La3Rh2In3 (P-62m), on the lattice of Sc3Rh2In3 by rVV10 -> density of states within about 0.2 eV of the Fermi level 0.730 states/eV per atom
orthorhombic ZrBiSe (Immm, orthorhombic), constrained to the ZrSbSe lattice by r2SCAN -> density of states within about 0.2 eV of the Fermi level 0.211 states/eV per atom
Ga3AlN3As (Cm) by PBEsol -> density of states within about 0.2 eV of the Fermi level 0.062 states/eV per atom
tetragonal La4SnP (P4/mmm, tetragonal) by MS1 -> density of states within about 0.2 eV of the Fermi level 0.848 states/eV per atom
trigonal LaAuZnP2 (P3m1, trigonal), constrained to the LaAuZnAs2 lattice by LDA -> density of states within about 0.2 eV of the Fermi level 0.062 states/eV per atom
PdCuAl2 (P4/mmm), on the lattice of PdCuZn2 by rev-vdW-DF2 -> density of states within about 0.2 eV of the Fermi level 0.246 states/eV per atom, mean Fermi velocity 10.43 10⁵ m/s
orthorhombic Nb3B4 (Immm, orthorhombic) by optPBE-vdW -> density of states within about 0.2 eV of the Fermi level 0.314 states/eV per atom
K3RbIn2Sb2 (Pm), on the lattice of K3RbAg2Sb2 by PBEsol -> density of states within about 0.2 eV of the Fermi level 0.458 states/eV per atom
PbSi3CGe3 (Amm2) by HSE06 -> density of states within about 0.2 eV of the Fermi level 0.203 states/eV per atom
tetragonal LaPdGe2Si (I4mm, tetragonal), biaxial ε∥ = +1%, (100) plane by HSE06 -> density of states within about 0.2 eV of the Fermi level 0.215 states/eV per atom, mean in-plane stress, positive in tension 1.687 GPa
monoclinic CuInAg (P21/m, monoclinic), constrained to the CuInSn lattice by optB86b-vdW -> density of states within about 0.2 eV of the Fermi level 0.350 states/eV per atom
tetragonal SrNi2As2 (I4/mmm, tetragonal), biaxial ε∥ = -1.5%, (100) plane by HSE12s -> density of states within about 0.2 eV of the Fermi level 0.349 states/eV per atom, energy relative to the unstrained cell 4.331 meV/atom, mean in-plane stress, positive in tension -2.772 GPa
tetragonal HfTiAl2 (P4/mmm, tetragonal) by r2SCAN+rVV10 -> density of states within about 0.2 eV of the Fermi level 0.721 states/eV per atom, mean Fermi velocity 4.574 10⁵ m/s
Pt7Sb (Fm-3m) by rMS-RPBEl -> density of states within about 0.2 eV of the Fermi level 1.079 states/eV per atom
orthorhombic MnCo (Pmma, orthorhombic) by optB86b-vdW -> density of states within about 0.2 eV of the Fermi level 1.011 states/eV per atom, mean Fermi velocity 2.758 10⁵ m/s
Sn4S5 (I4/m), +2.4% biaxial strain in the (110) plane, other dimensions held by r2SCAN -> density of states within about 0.2 eV of the Fermi level 0.410 states/eV per atom, energy relative to the unstrained cell 9.681 meV/atom, mean in-plane stress, positive in tension 2.006 GPa